Computed values

| compound | space group | functional | remark | excess enthalpy over a mechanical mixture of Pm3̄m SrTiO₃ and Pm3̄m BaTiO₃ [meV atom⁻¹] |
|---|---|---|---|---|
| BaSrTi2O6 | Fm-3m | PET-OMAD-S+D3(BJ) (machine-learned potential) | doubtful: the cell and its end members may not have kept one structure | 6.740 |